TiN(111) ending in a complete oxygen layer at the would-be nitrogen sites, with every third O atom bonded to H, bis(ethylcyclopentadienyl)ruthenium adsorbed, slab cell with a surface area of 0.93 nm² by r2SCAN+rVV10 (remark: crowded by its periodic images) → nearest-neighbour distance from the molecule's Ru to surface H 2.65 Å, net Bader charge of the adsorbed molecule 0.04 e
4H-SiC(0001), with one H on each top Si atom, RuO4 adsorbed, 0.98 nm² cell by r2SCAN+rVV10 (remark: on the hexagonally stacked one of this polytype's two terraces) → nearest-neighbour distance from the molecule's Ru to surface H 3.23 Å, net Bader charge of the adsorbed molecule -0.05 e
β-Si₃N₄(0001) with 6.0 OH/nm² and 6.0 NH/nm², (1-ethyl-1,4-cyclohexadiene)(ethylbenzene)ruthenium adsorbed, slab cell with a surface area of 1.50 nm² by r2SCAN+rVV10 (remark: the slab has a lower form) → nearest-neighbour distance from the molecule's Ru to surface H 2.47 Å, Δd_max(Ru–C)/d0 upon adsorption 4 %, net Bader charge of the adsorbed molecule 0.08 e
amorphous SiO₂ with a methylated surface, used as a model of SiOCH, having 2.8 Si-CH₃ and 1.4 OH per square nanometer, (1-ethyl-1,4-cyclohexadiene)(ethylbenzene)ruthenium adsorbed, slab cell with a surface area of 1.45 nm² by r2SCAN+rVV10 (remark: one patch of a glass that a learned potential made; the slab may have a lower form) → nearest-neighbour distance from the molecule's Ru to surface H 2.83 Å, net Bader charge of the adsorbed molecule 0.04 e